With HSE06 ΔSCF, we obtain for an Al atom (bonded to 3 O at 1.81 to 1.90 Å, 1 C at 2.01 Å and 1 F at 2.15 Å; bonded to the added F; 1.0 Å into the amorphous Al2O3 from the interface at the C face (000-1) of 4H-SiC) at a C dangling bond (backed by three Si) with added F (charge 0; 0.4 Å into the 4H-SiC from the interface at the C face (000-1) of 4H-SiC) in a stack of Al2O3 layer on the 4H-SiC(0001) surface (remark: atoms' shifts narrowly missed their lab check; one small model of the interface; includes a wider rearrangement of the stack; the frozen core made Al's shifts 12% off in test molecules) an Al 2p chemical shift from the average binding energy in the bulk-like region of the amorphous Al2O3 in the absence of the defect of -0.04 eV.

With r2SCAN ΔSCF, we obtain for a Sn_Al center in rhombohedral perovskite lanthanum aluminium oxide (charge -1, atom: Al with 6 O at 1.79 to 1.94 Å, 3.7 Å from the defect) (remark: such values missed their lab check, which had only other elements) an Al 2p core-level shift relative to the perfect crystal of -0.40 eV, an initial-state Al 2p binding-energy shift with respect to the pristine crystal of -0.37 eV and a final-state relaxation contribution to the Al 2p BE shift from the perfect-lattice value of -0.03 eV.